Simulation summary

AgCo2Rh (P3m1) / DFT (LDA) / density of electronic states g(E) within roughly 0.2 eV on either side of the Fermi level: 0.869 states/eV per atom / average electron speed at the Fermi level: 3.488 10⁵ m/s / spin polarisation in the vicinity of the Fermi level: -20.45 % / largest local magnetic moment (spin contribution): 1.791 Bohr magnetons
AgPd3 (I4/mmm) / DFT (r2SCAN) / density of electronic states g(E) within roughly 0.2 eV on either side of the Fermi level: 1.177 states/eV per atom / average electron speed at the Fermi level: 2.652 10⁵ m/s
CoMo2S4 (C2/m), (001) biaxial strain, ε = +1% / DFT-PBEsol / density of electronic states g(E) within roughly 0.2 eV on either side of the Fermi level: 0.530 states/eV per atom / strain energy per atom: 2.126 meV per atom / average of the two in-plane principal stresses (tension taken as positive): 2.383 GPa
Ni3Ru (Pmmn) / TPSS / density of electronic states g(E) within roughly 0.2 eV on either side of the Fermi level: 1.733 states/eV per atom
TaTiPb2O6 (P4/mmm) / DFT-PBE / density of electronic states g(E) within roughly 0.2 eV on either side of the Fermi level: 0.312 states/eV per atom / spin polarisation in the vicinity of the Fermi level: 24.34 % / largest local magnetic moment (spin contribution): 0.403 Bohr magnetons
ordered Sn0.5Ge0.25Si0.25 (R3m) / DFT-PBE / density of electronic states g(E) within roughly 0.2 eV on either side of the Fermi level: 0.173 states/eV per atom / average electron speed at the Fermi level: 4.864 10⁵ m/s
NbTiS3Te (P3m1) / DFT (LDA) / density of electronic states g(E) within roughly 0.2 eV on either side of the Fermi level: 0.727 states/eV per atom
rutile-type WO2, under 2.5 GPa / r2SCAN+rVV10 / density of electronic states g(E) within roughly 0.2 eV on either side of the Fermi level: 0.223 states/eV per atom